* Li3Ag (#225), under biaxial strain of +2.4% in the (001) plane, other dimensions fixed: BLYP wavenumber of the lowest-lying optical phonon at the Brillouin zone centre (negative if imaginary) 172.1 cm⁻¹
* CuAlTe2 (P3m1), -3% biaxial strain in the (0001) plane: PET-OMAD-S (machine-learned potential) wavenumber of the lowest-lying optical phonon at the Brillouin zone centre (negative if imaginary) 32.78 cm⁻¹